Calculated properties

Compound; Space group; System; Method; Remark; Result
N site occupied by O in a stack of amorphous HfO2 between two TiN(001) contacts with an extra 5.2 O per nm²; -; in the electrode, 4.3 Å from interface 1, coordinated by 6 Ti, 8.6×10¹³ cm⁻²; DFT-PBEsol; "one site in one model; not checked against measurements"; defect formation energy, E_F set by the metal electrode, μ from the total energies of the O2 and N2 molecules -1.49 eV
missing oxygen atom in amorphous Ga-Zn oxide with an Ga-to-Zn atomic ratio of 2:1; -; S2 (168-atom structural model); DFT-HSE06; "a learned potential made the glass; not checked against measurements"; long-range diffusion barrier relative to the most stable site, q = +2 1.69 eV
aqueous equilibrium [Ga(H2O)6]³⁺ + C10H12N2O8⁴⁻ ⇌ [Ga(C10H12N2O8)]⁻ + 6 H2O; -; ligand, in any protonation state: ethylenediaminetetraacetate; PBE0-D3(BJ)/SMD//B3LYP-D4 with 12 explicit outer waters; "the same calculation in ωB97M-V/SMD missed its lab check; the method's mean absolute error on like measurements is 2.2 log units; a structure keeps a stray imaginary mode"; log K for binding at 25 °C 41.4
missing oxygen atom in amorphous In-Zn oxide with an In-to-Zn atomic ratio of 1:2; -; 156-atom cell, configuration 4, Fermi energy at the conduction band edge, ½O2 reference; DD-PBE0; "a learned potential made the glass; not checked against measurements"; combined formation (lowest) and long-range migration energy, E_f + E_b, in the +2 charge state 3.10 eV
amorphous In-Ga-Zn oxide (In:Ga:Zn = 5:1:3); -; "Ga atom (bonded to 5 O; 2.60 Å from the defect) at an O vacancy (charge 0; the missing O was bonded to 3 In and 1 Ga; nearest metals In at 2.0 Å, In at 2.1 Å, In at 2.3 Å, Ga at 2.6 Å and In at 3.5 Å)"; DFT-r2SCAN; "not checked against measurements; a learned potential made the glass; it may ionize in a larger cell; with the core hole its sign may differ"; "Ga 1s binding energy shift in the initial-state approximation, relative to the Ga mean in the pristine film 0.28 eV; change in the atom's initial-state Ga 1s binding energy on introducing the defect 0.22 eV"
otherwise H-covered 4H-SiC(000-1) with bilayer steps; -; reaction F* + H* → HF(g) (recombinative desorption) at an atom of a step's edge and the lower terrace's nearest (Si-F and C-H), 2.62 nm² cell; transition-state theory on HSE06-D3(BJ)//r2SCAN+rVV10; "r2SCAN+rVV10 missed its lab check on barriers; a state with two lone dangling bonds may have a lower, spin-polarized form; the products lie above the transition state; the saddle may be that of another motion"; "log₁₀ of the first-order rate constant for barrier crossing at 1100 °C, in s⁻¹ -3.4; log₁₀ of the first-order rate constant for barrier crossing at 1350 °C, in s⁻¹ -0.7; log₁₀ of the first-order rate constant for barrier crossing at 1600 °C, in s⁻¹ 1.3"
C; Fd-3m; Sc on C's site, charge -1; DFT-HSE06; from a small supercell, whose images affect the defect strongly; onsite force constant Φ_ii of the scandium atom along any direction 32.7 eV/Å²
amorphous ternary oxide containing indium and zinc in a mole ratio of 1 to 1; -; O atom (of those within 4 Å) whose 1s level changes most at an O vacancy (charge +2); LAK ΔSCF on r2SCAN geometries; "not checked against measurements; a learned potential made the glass; some sites aren't minima in HSE06; some sites include a lasting rearrangement of the glass"; O 1s XPS BE shift variability between sites (1 SD, n = 16) 0.41 eV
corundum-type Ga2O3; -; C-on-O substitution, charge state +4, off-site C (interstitial–vacancy-like), free-carrier scattering neglected, defect concentration 1×10²⁰ cm⁻³; PBEsol (partly with r2SCAN force constants) + T-matrix and Boltzmann transport; "the same calculation in r2SCAN missed its lab check on dopants that give free carriers; the defect's scattering is probably a little low"; "mean phonon-defect scattering rate τ⁻¹ at 1.5 THz from the force-constant perturbation V_K alone 56 ns⁻¹; mean phonon-defect scattering rate τ⁻¹ at 2 THz from the force-constant perturbation V_K alone 250 ns⁻¹; mean phonon-defect scattering rate τ⁻¹ at 3 THz from the force-constant perturbation V_K alone 340 ns⁻¹; mean phonon-defect scattering rate τ⁻¹ at 4 THz from the force-constant perturbation V_K alone 230 ns⁻¹; mean phonon-defect scattering rate τ⁻¹ at 6 THz from the force-constant perturbation V_K alone 230 ns⁻¹; mean phonon-defect scattering rate τ⁻¹ at 8 THz from the force-constant perturbation V_K alone 260 ns⁻¹"
step in which adsorbed CH3C(O)CHC(CH2)O and adsorbed O react to give adsorbed CH2C(O)CHC(CH2)O and adsorbed OH on Rh(111); -; -; RPBE//rev-vdW-DF2; the barrier may be too low, as DFT didn't follow the whole path; E_TS − E_IS, with the reactants adsorbed separately as the initial state 0.98 eV
cubic InP; F-43m; under [111] uniaxial tensile stress; DFT-r2SCAN; -; "volume change at 1% tensile strain 0.5 %; volume change at 2.5% tensile strain 1.4 %; volume change at 5% tensile strain 2.8 %; volume change at 7.5% tensile strain 4.5 %; volume change at 10% tensile strain 6.3 %; volume change at 12.5% tensile strain 8.2 %"
cubic Cu; Fm-3m; uniaxial tension along [100] superimposed on a constant hydrostatic pressure of 4 GPa, other stress components relaxed, stress and strain relative to the hydrostatic state; DFT-r2SCAN; past the first instability in r2SCAN; "volume change at 25% tensile strain 11.1 %; volume change at 27.5% tensile strain 12.8 %; volume change at 30% tensile strain 14.5 %; volume change at 32.5% tensile strain 16.2 %; volume change at 35% tensile strain 18.1 %; volume change at 37.5% tensile strain 19.9 %"
polar orthorhombic (Pca21) HfO2 with Sc on 18.8% of the cation sites and compensating vacancies on 4.69% of the O sites; -; fully relaxed Hf26Sc6O61 supercell, one special quasi-random structure; DFT-r2SCAN; "not checked against measurements; the polar phase is strongly distorted; a more distorted form of the stress-free polar phase is lower"; calculated energy gap (counting any defect levels) 4.31 eV
reaction MoOCl4* + Si* → MoOCl3* + SiCl* on Si-terminated Mo5Si3(110); -; -; r2SCAN+rVV10//rev-vdW-DF2; the same calculation in rev-vdW-DF2 missed its lab check; E_TS − E_IS, with the reactants adsorbed separately as the initial state 1.09 eV
gas-phase reaction GeH3(OH) → GeH2(OH) + H; -; -; CCSD(T)//PBE0-D3(BJ); -; bond dissociation enthalpy (BDE) at 298 K 352.2 kJ/mol
zincblende Ge0.5Si0.5; F-43m; Se-on-Ge substitution, ordered approximant, q = +1 defect with 1 unpaired e⁻, free-carrier scattering not included; PBEsol (partly with r2SCAN force constants) + T-matrix and Boltzmann transport; "the same calculation in r2SCAN missed its lab check on dopants that give free carriers; leaves out scattering by the defect's spin or reorientation; from a small supercell, whose images affect the defect strongly; the real, disordered material conducts heat much less well"; "critical defect density n_c for a 10% loss of lattice thermal conductivity (LTC) at 300 K 3.8e+18 cm^-3; critical defect density n_c for a 50% loss of lattice thermal conductivity (LTC) at 300 K 6.7e+19 cm^-3"
amorphous ternary oxide containing indium and gallium in a mole ratio of 1 to 2; -; "O atom (bonded to 1 In and 2 Ga; 3.71 Å from the defect) at an O vacancy (charge 0; the missing O was bonded to 1 In and 2 Ga; nearest metals Ga at 1.4 Å, Ga at 2.0 Å, In at 2.1 Å, Ga at 3.4 Å and Ga at 3.4 Å)"; DFT-r2SCAN; "such values missed their lab check; a learned potential made the glass"; "¹⁷O quadrupolar coupling constant C_Q -4.67 MHz; η_Q 0.40"
bare TiN(100); -; "reaction Mo(NtBu)2(NMe2)2 → Mo(NtBu)2(NMe2)* + NMe2* (Mo(NtBu)2(NMe2)2 = bis(tert-butylimido)bis(dimethylamido)molybdenum) at a full inhibitor layer of acetylacetone (enol) (bound by Hacac → C5H7O2* + ½ H2; 3.4 per nm²), 1.78 nm² cell, gas at 10 Pa"; transition-state theory on r2SCAN+rVV10; "not checked against measurements; from a constrained structure, not a true saddle; with estimated vibrations"; log10 γ (γ = reaction probability per collision) at 250 °C -43.0
gas-phase reaction BiF3 → BiF2 + F; -; -; a collision-limit estimate on r2SCAN-D4//PBE0-D3(BJ); not checked against measurements; "log10 of the upper-bound first-order rate constant (s⁻¹) in the high-pressure limit at 200 °C -30.7; log10 of the upper-bound first-order rate constant (s⁻¹) in the high-pressure limit at 300 °C -22.4; log10 of the upper-bound first-order rate constant (s⁻¹) in the high-pressure limit at 400 °C -16.5"
slab model of the orthorhombic Pca21 ZrO2 (110) surface (free-standing, 8 cation layers); -; polar along c, each face carrying 1 NH in place of 1 O per 37 Å²; HSE06 on r2SCAN+rVV10 geometries; "this method missed its lab check; sensitive to the arrangement of H; the k-mesh can miss a band edge"; depth of the bulk valence band maximum below the average of the two surface vacuum levels 6.69 eV
three-coordinated Si dangling-bond site (all three neighbours O) near the interface of SiO2 on a Si(001) substrate, interface model 2; -; 2.6 Å into the amorphous SiO2 from interface 1, total charge +1, reaction: Si-H + H on an anion → bare Si + H2; HISS; "one path at one site in one model; the reactants have a lower arrangement; the same calculation in HSE06 missed its lab check"; "forward reaction barrier 1.26 eV; reaction energy ΔE_r (E_FS − E_IS) 0.84 eV"
amorphous InGaZnO4 cooled from the melt at 3 K/ps; -; O atom (bonded to 3 In and 1 Ga at 2.01 to 2.35 Å), quenched, defect-free, sample ID 5; HSE06 on r2SCAN geometries; "such values missed their lab check; a learned potential made the glass"; ¹⁷O quadrupolar coupling constant C_Q -2.32 MHz
O_i in a TiN(001)/a-SiO2/TiN(001) stack with 1.7 extra O atoms/nm²; -; 2.2 Å deep in the electrode from interface 1, areal density 8.6×10¹³ cm⁻²; LAK; "one site in one model; the defect moves or rebonds away from this site"; Bader effective charge of the O atom (negative = electrons gained) -1.45 e
reaction CH2C* → CH2* + C* on Si-terminated TiSi(210) (axes b < c < a); -; -; harmonic transition-state theory on RPBE//rev-vdW-DF2; the surface itself rearranges; log10 of the reverse reaction rate per site in s⁻¹ at unit coverages and 300 °C 3.2
amorphous ternary oxide containing gallium and zinc in a mole ratio of 1 to 2; -; "Zn atom (bonded to 4 O and 1 H; to 5 O without the defect; 1.85 Å from the defect) at an O vacancy holding one H (charge +1; as H on metal; the missing O was bonded to 2 Ga and 1 Zn; nearest metals Ga at 1.8 Å, Zn at 1.9 Å, Zn at 2.5 Å, Ga at 3.2 Å and Zn at 3.6 Å)"; HSE06 on r2SCAN geometries; "such values missed their lab check; a learned potential made the glass; includes a lasting rearrangement of the glass; the sign means little, as η is near 1"; ⁶⁷Zn NQCC (C_Q) -23.1 MHz
Si; -; S-vacancy complex, charge -1, spin 1/2, about Cs symmetry, nucleus: Si with 4 Si at 2.36 to 2.37 Å, 4.06 Å from the atom with the most spin, mean of 2 alike; DD-PBE0 on HSE06 geometries; "sensitive to the k-mesh; rough, as it's sensitive to the k-mesh; the isotropic part lacks core polarization"; "²⁹Si isotropic hyperfine coupling constant -15.6 MHz; axial component b of the ²⁹Si hyperfine tensor (A∥ = a + 2b) -2.19 MHz"
single Mo adatom on W(110) with Mg in a quarter of its top layer; -; -; transition-state theory on r2SCAN+rVV10; "not checked against measurements; the added element's arrangement is assumed"; "jump rate per path along the easiest diffusion direction at 25 °C 1.4e-23 s⁻¹; jump rate per path along the easiest diffusion direction at 100 °C 2.4e-16 s⁻¹; jump rate per path along the easiest diffusion direction at 250 °C 4.4e-08 s⁻¹; jump rate per path along the easiest diffusion direction at 400 °C 0.0017 s⁻¹"
an extra Ru atom in amorphous Si3N4; -; mean over cells' lowest sites; HSE06 on r2SCAN geometries; "not checked against measurements; a learned potential made the glass; the guest binds to a flaw of the glass in some cells"; "triple donor level (3+/2+) above E_v 0.22 eV; double donor level (2+/+) above E_v 1.35 eV; donor level (+/0) above E_v 1.79 eV; acceptor level (0/-) above E_v 2.50 eV"
Gd-doped wurtzite Ga0.75Sc0.25N with Gd on 16.7% of cation sites; -; zero stress, single Ga28Sc12Gd8N48 SQS, homogeneous polarization switching via the nonpolar h-BN-like phase; r2SCAN+rVV10; "this method missed its lab check; real films switch at far lower fields"; "theoretical intrinsic coercivity from the steepest slope of the polarization-reversal path, forward 17.4 MV/cm; theoretical intrinsic coercivity from the steepest slope of the polarization-reversal path, backward 18.7 MV/cm"
Y in place of Al at the 180° domain wall on (21-30) in wurtzite AlN; -; an IDB* with a kink every 2½ cells, whose step moves those kinks, charge 0, one defect per 123 Å² of wall; r2SCAN on r2SCAN+rVV10 geometries; not checked against measurements; "E_a for the wall step through the defect, easier direction 1.192 eV; barrier to the wall stepping through the defect in the less favorable direction 1.219 eV; overall barrier to wall passage through the defect, lower-barrier direction 1.627 eV; maximum cumulative energy rise as the domain wall passes the defect, harder direction 1.670 eV; domain-wall motion barrier without the defect, for the same wall area 1.519 eV"
bare monoclinic HfO2(001); -; ordered monolayer of the carboxylic acid C5H10O2 (R-COOH → RCOO* + H*, R = butyl, H* on a surface anion), 3.79 molecules per nm², 1 per cell; rev-vdW-DF2; "not checked against measurements; includes a rearrangement of the surface"; "ΔE_rxn per molecule (vs uncoated surface + gas, negative if favourable) -2.61 eV; reaction energy per unit area relative to the uncoated surface and gas-phase molecules (negative = favorable) -9.9 eV/nm²"
the gas-phase reaction InMe2(OMe) → InMe2 + OMe; -; -; a collision-limit estimate on CCSD(T)//PBE0-D3(BJ); not checked against measurements; "log10 of the upper-bound first-order rate constant (s⁻¹) in the high-pressure limit at 200 °C -18.5; log10 of the upper-bound first-order rate constant (s⁻¹) in the high-pressure limit at 300 °C -12.0; log10 of the upper-bound first-order rate constant (s⁻¹) in the high-pressure limit at 400 °C -7.4"